Compound, Symmetry, Method, Energy of formation [eV/atom]
orthorhombic TiVSi2, Pmmm, PET-OMat-S (machine-learned potential), -0.4